First-principles data

At the r²SCAN-D4//ωB97X-D3(BJ) level, dissociative ionization of gas-phase GeOBr by electron impact to give GeBr⁺ + O + 2e⁻ (remark: not checked against measurements) shows a thermodynamic threshold energy at 0 K of 11.72 eV.
At the ωB97M-V//ωB97X-D3(BJ) level, dissociative electron capture by gaseous HOCH2CH2OH to form the CH2CH2OH⁻ anion and neutral OH (parent molecule: ethylene glycol) (remark: not checked against measurements) shows a thermodynamic threshold energy at 0 K of 3.41 eV.
At the B2GP-PLYP-D3(BJ)//ωB97X-D3(BJ) level, the gas-phase dissociative ionization e⁻ + Si(vinyl)Cl3 → Si(vinyl)Cl2⁺ + Cl + 2 e⁻ (remark: not checked against measurements) shows a thermodynamic threshold energy at 0 K of 11.73 eV.
According to ωB97M-V//ωB97X-D3(BJ), the gas-phase ion-pair formation e⁻ + Mo(EtCp)(NO) → Mo(EtCp)⁺ (rearranged) + NO⁻ + e⁻ (remark: not checked against measurements; a ground state's spin is unsure) has a thermodynamic threshold energy at 0 K of 8.63 eV.
At the B2GP-PLYP-D3(BJ)//ωB97X-D3(BJ) level, the gas-phase dissociative ionization e⁻ + TiCp2Me2 → TiCp2Me⁺ + CH3 + 2 e⁻ (remark: not checked against measurements) shows a thermodynamic threshold energy at 0 K of 7.92 eV.
At the r²SCAN-D4//ωB97X-D3(BJ) level, the gas-phase dissociative ionization e⁻ + GeCl3(OSiH3) → GeCl2(OSiH3) + Cl⁺ + 2 e⁻ (remark: not checked against measurements) shows a thermodynamic threshold energy at 0 K of 16.82 eV.
According to B2GP-PLYP-D3(BJ)//ωB97X-D3(BJ), the gas-phase ion-pair formation e⁻ + Se(tBu)Cl → Se(tBu)⁺ + Cl⁻ + e⁻ (remark: not checked against measurements) has a thermodynamic threshold energy at 0 K of 7.53 eV.
At the PBE0-D3(BJ)//ωB97X-D3(BJ) level, the gas-phase ion-pair formation e⁻ + GaMe(NH2) → Ga(NH2)⁺ + CH3⁻ + e⁻ (remark: not checked against measurements) shows a thermodynamic threshold energy at 0 K of 9.67 eV.
According to CCSD(T)//ωB97X-D3(BJ), the gas-phase dissociative electron attachment e⁻ + ZnH(NMe2) → Zn(NMe2)⁻ + H (remark: not checked against measurements) has a thermodynamic threshold energy at 0 K of 2.10 eV.
According to PBE0-D3(BJ)//ωB97X-D3(BJ), the dipolar dissociation (DD) channel e⁻ + SI2 → I⁻ + [SI]⁺ + e⁻ (gas phase) (remark: not checked against measurements) has a thermodynamic threshold energy at 0 K of 7.61 eV.
At the PBE0-D3(BJ)//ωB97X-D3(BJ) level, the gas-phase dissociative electron attachment e⁻ + GaMe2(OSiH3) → GaMe(OSiH3) + CH3⁻ (remark: not checked against measurements) shows a thermodynamic threshold energy at 0 K of 3.16 eV.
At the B2GP-PLYP-D3(BJ)//ωB97X-D3(BJ) level, dissociative electron attachment to gas-phase ReH2 yielding H⁻ and ReH (remark: not checked against measurements; a ground state's spin is unsure) shows a thermodynamic threshold energy at 0 K of 1.95 eV.
According to r²SCAN-D4//ωB97X-D3(BJ), the reaction AlCl(NH2)2(g) + e⁻ → AlCl(NH2)(g) + NH2⁻(g) (remark: not checked against measurements) has a thermodynamic threshold energy at 0 K of 3.78 eV.
According to PBE0-D3(BJ)//ωB97X-D3(BJ), the gas-phase dissociative ionization e⁻ + ZnEt(nPr) → ZnEt⁺ + nPr + 2 e⁻ (remark: not checked against measurements) has a thermodynamic threshold energy at 0 K of 9.69 eV.
At the r²SCAN-D4//ωB97X-D3(BJ) level, the dipolar dissociation (DD) channel e⁻ + RuF3 → F⁻ + [RuF2]⁺ + e⁻ (gas phase) (remark: not checked against measurements) shows a thermodynamic threshold energy at 0 K of 10.41 eV.
According to CCSD(T)//ωB97X-D3(BJ), the gas-phase dissociative electron attachment e⁻ + TiClBr → TiBr⁻ + Cl (remark: not checked against measurements) has a thermodynamic threshold energy at 0 K of 3.79 eV.